Simulation summary

At the rev-vdW-DF2 level, a two-dimensional structure of Mg<sub>2</sub>Br<sub>3</sub>Cl shows a calculated band gap of 3.47 eV.